Computed values

wurtzite GaP [P63mc], temperature: 300
functional: derived from AMSET without the carriers' screening of phonons (r²SCAN's bands fitted to HSE06's, with spin-orbit coupling), and from the phonons' Boltzmann equation (r²SCAN)
maximum n-type thermoelectric figure of merit at 900 K (κL scaled from 300 K): 0.37